{"formula": "GaBr2", "case": "thin (001)-oriented layer, thickness of about 10 Å, with substitution of the outermost Br by I", "xc": "HSE06", "electron affinity [eV]": 3.32}